{"formula": "orthorhombic Ga₅Cu₆Zr₃", "sg": "Immm", "xc": "r²SCAN", "average volume per atom [Å3/atom]": 15}
{"formula": "Tm5S7", "sg": "C2/m", "xc": "r²SCAN", "distance between the nearest thulium and sulfur atoms [angstrom]": 2.63}
{"formula": "monoclinic PuBa₂RbI₈", "sg": "P2/m", "xc": "r2SCAN+U", "net spin moment [μ_B/atom]": 0.4}
{"formula": "orthorhombic AlK₂CsAs₂", "sg": "Ibam", "xc": "r2SCAN+rVV10", "principal EFG component V_zz at the As site [×10²¹ V/m²]": -8.70, "asymmetry parameter η of the As EFG tensor": 0.54, "magnitude of e²qQ/h at the As site [MHz]": 65.4, "frequency of the uppermost As NQR line [MHz]": 34.3}
{"formula": "La2ScRh4As3", "sg": "P-4m2", "xc": "r²SCAN", "average volume per atom [Å3/atom]": 19}
{"formula": "YFeAl", "sg": "Imma", "xc": "r²SCAN", "remark": "metallic, and in good metals electrons carry most of the heat", "ratio of bulk modulus to shear modulus": 1.50, "speed of sound (longitudinal) [km/s]": 5.50, "S-wave velocity V_S [km/s]": 3.27, "average sound speed v_avg [km/s]": 3.62, "Debye temperature [K]": 407, "theoretical minimum κ_L [W/(m·K)]": 0.95}
{"formula": "TmRu2Ge2", "sg": "I4/mmm", "xc": "r²SCAN", "real relative permittivity (n² − k²) at 633 nm": 5.6, "imaginary permittivity ε″ at 633 nm": 16}
{"formula": "hexagonal NpLaBr₆", "sg": "P6̄", "xc": "r2SCAN+U", "J_s [T]": 0.19}